Crystal; System; Functional; Remark; Result
bare m-ZrO2(-111) surface; reaction Zr* + 2 Al(C2H5)3(g) → [2 Al in Zr's place, with 2 C2H5 adsorbed]* + Zr(C2H5)4(g) at a top Zr atom (originally bonded to 6 O), 1.33 nm² slab cell; r2SCAN+rVV10; "not checked against measurements; a state may be metastable"; reaction energy of the conversion -0.82 eV
single tantalum adatom on rhodium (111) subjected to 1.5% in-plane biaxial compression; -; PBEsol; -; "shortest distance to an Rh atom at the most stable adsorption site 2.32 Å; perpendicular height over the clean surface's highest atom, in the most favorable site 1.78 Å; q_Bader at the most stable adsorption site 1.04 e; absolute Hirshfeld spin moment of the adatom at its most stable site 0.00 μ_B; hcp-site energy referenced to the fcc site -0.196 eV"
bare Co(0001) substrate; ordered monolayer of the carboxylic acid C7HF5O2 (R-COOH → RCOO* + ½ H2, R = pentafluorophenyl), grafting density 3.17 molecules/nm², 2 per simulation cell; r2SCAN+rVV10 on rev-vdW-DF2 geometries; not checked against measurements; "grafting energy per molecule from the vapour onto the ungrafted surface (favourable when negative) -1.58 eV; work function of the bare surface 5.13 eV"
AlEt3 adsorbed on fluorinated bixbyite In2O3(111), with 3.4 bridging F per nm²; molecular adsorption, coverage 0.56 nm⁻²; r2SCAN+rVV10; "not checked against measurements; counts from the monomer, though the vapour can be largely dimers; at best metastable, as a reacted form is lower in r2SCAN+rVV10"; binding energy to the surface (negative if bound) -2.29 eV
reaction Pt(CH3)3(Cp)* → Pt(cyclo[CCHCHCHCH])(CH3)3* + H* on Si-terminated PtSi(011) (axes b < a < c) precovered with 15.8 Si per nm²; slab cell with a surface area of 1.58 nm²; harmonic transition-state theory on optB88-vdW//rev-vdW-DF2; "the same calculation in rev-vdW-DF2 missed its lab check on clean surfaces' barriers; the search may have missed a lower arrangement of the layer; the barrier may be far too high, as the top wasn't joined to the reactant; no saddle, as the path falls straight to the products; may be too fast, as any rise to the separated fragments isn't counted"; "log10(k_f/s⁻¹) at 200 °C 6.8; log10(k_f/s⁻¹) at 300 °C 7.8; log10(k_f/s⁻¹) at 400 °C 8.5; log10 γ at 300 °C, γ = reaction probability per gas-surface collision -3.8"
interstitial C near the interface of SiO2 on Si(001) (model 2); 1.3 Å into the Si from interface 1, bonded to 3 Si at charge +1, bonded to 3 Si at charge -2; HISS; "one site in one model; shallow levels aren't counted; includes a wider rearrangement of the stack; the defect moves or rebonds away from this site"; "energetically favored charge state with E_F at the VBM of silicon 1 e; thermodynamically stable charge state for E_F at the Si CBM 0.00 e"
inward diffusion of B at the Mo(100) surface; 1.3 B atoms/nm², from its most stable site up to 2.15 Å deep to that 2.15 to 4.3 Å deep; r2SCAN+rVV10 on rescaled rev-vdW-DF2 geometries; "not checked against measurements; a host atom moved far off its site; metastable, as a structure with a displaced host atom lies lower; not the effective barrier, as the route passes a lower minimum that would trap the atom"; saddle-point energy relative to the initial site, ZPE not included 2.61 eV
amorphous In-Ga-Zn oxide (In:Ga:Zn = 5:1:6); "In atom (bonded to 5 O; 2.83 Å from the defect) at an O vacancy (charge +2; the missing O was bonded to 3 In and 1 Ga; nearest metals In at 2.4 Å, In at 2.5 Å, Ga at 2.6 Å, In at 2.8 Å and Zn at 3.4 Å)"; r²SCAN; "not checked against measurements; a learned potential made the glass; without the cell's charged background, about 0.2 eV higher per unit of positive charge; with the core hole its sign may differ"; "initial-state ΔBE(In 1s) vs. the In mean in the defect-free film 0.00 eV; In 1s binding energy shift in the initial-state approximation, relative to the same atom without the defect 0.21 eV"